Calculated properties

compound & system & theory & electron affinity [eV] \\
\hline
β-osmium tetraphosphide (11$\bar{2}$) surface & 2 P termination above 3 P, from the bulk band edges & r2SCAN meta-GGA & 4.28 \\